Simulation summary

With PET-OMat-S (machine-learned potential), we obtain for Cr3 In2 (space group R-3m) (remark: without LO-TO splitting) a highest-frequency Γ mode without LO–TO splitting of 336 cm-1. With rigid-ion Morse (force field), we obtain for Mg1 O2 Zn1 (space group R-3m) (ε_[11-20] = -1%, uniaxial) a strain-induced change in total energy of 0.806 meV atom⁻¹ and an axial stress under uniaxial loading (tensile positive) of -2.799 GPa. With SevenNet-l3i5 (machine-learned potential), we obtain for ScInGa2O6 (space group Cm) a volume per atom of 12 Å³/atom. Calculations on As1 Ga3 In1 N3 (space group Amm2) with DFT-r2SCAN yield a volume per atom of 15 Å³/atom. Calculations on Al1 In2 N3 (space group P3m1) (+1% biaxial strain parallel to (10-10)) with HSE06@PBE yield a calculated lowest direct bandgap of 1.026 eV. With DFT (LDA), we obtain for SnMgO2 (space group P4mm) a formation energy from the elements of -1.8 eV per atom. With PBE+D3(BJ), we obtain for Sn2SSe3 (space group P3m1) a calculated band gap Eg of 0.5 eV. With DFT-HSE06, we obtain for rocksalt CaSe (space group Fm-3m) a calculated lowest direct bandgap of 4.021 eV. Experimentally, CaSe (Fm-3m) has a smallest direct gap of 4.9 eV (NaCl structure, 2 K, at X). With DFT-PBE, we obtain for Co1 Mn1 Ni6 (space group P4/mmm) (under uniaxial strain of +3% in the [001] direction, other dimensions fixed) a magnetic moment per atom of 1.1 μB per atom. With DFT-r2SCAN, we obtain for Re1 S8 Ta1 W2 (space group P2/m) a density of electronic states g(E) within roughly 0.4 eV on either side of the Fermi level of 0.493 states/eV per atom. Calculations on C5 Hf3 Zr2 (space group R-3m) with DFT-PBEsol yield a unit-cell parameter a of 3.275 Å, a cell parameter along the c axis of 40.11 Å, a density of 10.40 g/cc, an average nearest-neighbour interatomic distance of 2.313 Å, a minimum distance from Zr to its nearest neighbors of 2.326 Å and a longest center-to-vertex distance in the Zr coordination polyhedron of 2.330 Å. Calculations on L21 Ni2MnGa with DFT-PBE yield a density of 8.215 g/cc, an average nearest-neighbour interatomic distance of 2.514 Å, a unit-cell parameter a of 5.806 Å and a mean distance between the gallium site and the 8 closest atoms of 2.514 Å. In the lab, it shows a density of 8.14 g/cm³ (L2_1, powder, 295 K, X-ray density from cell with a = 5.825 A, X-ray diffraction) and a = 5.82 Å (L2_1 Heusler, approximate, above martensitic transformation temperature, neutron diffraction). With DFT-PBE, we obtain for Al6 Cu1 Ru2 (space group C2/m) (under 2.5 GPa) a unit-cell parameter a of 8.925 Å, a b of 3.162 Å, a cell parameter along the c axis of 9.519 Å, a density of 5.650 g/cc, an average nearest-neighbour interatomic distance of 2.592 Å and a minimum distance from Ru to its nearest neighbors of 2.590 Å. Calculations on Si-II (ε_[110] = +2.4%, uniaxial) with DFT-r2SCAN (remark: doubtful) yield a strain-induced change in total energy of 5.189 meV atom⁻¹. With PET-MAD-S 1.6 (machine-learned potential), we obtain for a sheet of Sn3PbO4 (+1.6% uniaxial strain in its plane, at right angles to a shortest lattice vector, other dimensions held) a frequency of the lowest Γ-point optical mode (negative values denote imaginary frequencies) of 62.64 cm-1. Calculations on TiNiSb (space group F-43m) with DFT (LDA) yield a density of electronic states g(E) within roughly 0.2 eV on either side of the Fermi level of 1.054 states/eV per atom and a mean Fermi speed of 2.548 10⁵ m/s.